Simulation summary

At the B3LYP level, B1 N2 Sb1 (C2/m) (+1.2% biaxial strain in the (100) plane) shows a calculated direct gap E_g,dir of 1.864 eV.

At the SevenNet-l3i5 (machine-learned potential) level, Ga1 In1 N8 Y6 (C2/m) shows a bulk modulus K of 171 GPa.

According to LDA (VWN), W2SSe3 (P3m1) has a calculated band-gap energy of 0.75 eV.

Experimentally, unstrained TiO2 (anatase, I41/amd) has a smallest direct gap of 3.5 eV. According to DFT-HSE06, titania (TiO2) (Pnma) (+0.75% shear strain between [100] and [001]) has a calculated direct gap E_g,dir of 4.954 eV.